Computed values

formula, symmetry, functional, formation energy from the elements [eV/atom]
Hf₂Zr₃Ir₃, No. 193, PBEsol, -0.8